Q: What does r2SCAN+U give for MnVO₃ [Cc]?
A: The enthalpy of formation is -2.27 eV atom⁻¹.

Q: What does r2SCAN meta-GGA give for ScTa3N6 [Ia-3]?
A: The enthalpy of formation is -1.46 eV atom⁻¹.

Q: What does r2SCAN+rVV10 give for ZnAl₂GeSe₆ [C2]?
A: The enthalpy of formation is -0.76 eV atom⁻¹.

Q: What does r2SCAN meta-GGA give for Y₄O₅ [P1̄]?
A: The enthalpy of formation is -3.53 eV atom⁻¹.

Task: estimate the r2SCAN+U result for Ge₂O₃ [R3̄c].
Answer: enthalpy of formation -1.60 eV atom⁻¹

Task: estimate the r2SCAN meta-GGA result for NaMoRe₂O₆ [P1̄].
Answer: enthalpy of formation -1.79 eV atom⁻¹

Q: What does r2SCAN meta-GGA give for InGa5N4 [R-3m]?
A: The enthalpy of formation is -0.27 eV atom⁻¹.

Task: estimate the r2SCAN meta-GGA result for Ru₄B [P6̄m2].
Answer: enthalpy of formation -0.10 eV atom⁻¹

Q: What does r2SCAN+rVV10 give for Cd₂TeSe [I4̄2d]?
A: The enthalpy of formation is -0.61 eV atom⁻¹.

Task: estimate the HSE06 hybrid DFT result for Na₆Li₂Co₅MnW₆O₂₈ [Cm].
Answer: enthalpy of formation -1.97 eV atom⁻¹

Q: What does r2SCAN meta-GGA give for BaHfAg4 [Pmma]?
A: The enthalpy of formation is -0.16 eV atom⁻¹.

Task: estimate the r2SCAN meta-GGA result for Ba₂Ge₂Bi [P2₁/c].
Answer: enthalpy of formation -0.79 eV atom⁻¹

Q: What does r2SCAN meta-GGA give for SrCrSnAs₂ [I4mm]?
A: The enthalpy of formation is -0.54 eV atom⁻¹.

Task: estimate the r2SCAN meta-GGA result for ScV₂Ge [P4₂/n].
Answer: enthalpy of formation -0.33 eV atom⁻¹

Task: estimate the r2SCAN+rVV10 result for SrSn8 [P-3m1] (no spin).
Answer: enthalpy of formation -0.18 eV atom⁻¹

Q: What does r2SCAN meta-GGA give for YCo₂Cu₃ [P6/mmm]?
A: The enthalpy of formation is -0.14 eV atom⁻¹.